According to r²SCAN+SOC, a (110)-oriented surface of LaScAl₂ intermetallic (P4/mmm, no. 123) (film thickness 5.0 Å) has an electronic density of states near the Fermi level (within about 0.2 eV) of 0.773 states/eV per atom.
According to HISS, NaBC (112̄0) (P6₃/mmc, no. 194) (film thickness 7.0 Å) has a computed lowest direct bandgap of 2.069 eV.
According to DFT-PBEsol, a neutral U interstitial in UAl3 (Pm-3m) (32-atom cell) has a max. displacement of host atoms of 2.906 Å.
At the DFT-r2SCAN level, the neutral Si_Sn defect (site 4 of 6) in ordered Sn₀.₆Ge₀.₁Si₀.₃ (P1, no. 1) (30 atoms/cell) shows an electronic density of states near the Fermi level (within about 0.4 eV) of 0.104 states/eV per atom.
At the WC level, the neutral Oᵢ defect in LiLuS₂ (lithium lutetium sulfide) (R3̄m, no. 166) (pure-element reservoirs, 28-atom supercell) (remark: doubtful: it includes the strain energy of another functional's geometry) shows an E_f of -1.0 eV.
At the PET-OMAD-S (machine-learned potential) level, Y₆As₅Bi (C2/m, no. 12) shows a B_0 of 73 GPa.
At the DFT-PBEsol level, ordered PdIn₀.₅Al₀.₅ (P4/mmm, no. 123) shows a lowest zone-centre optic mode frequency (negative when imaginary) of 89.19 cm-1.
According to DFT-r2SCAN, a (110)-oriented surface of Pt₃AgGa₂ intermetallic (P4/mmm, no. 123) (film thickness 6.1 Å) has an electronic density of states near the Fermi level (within about 0.2 eV) of 0.314 states/eV per atom.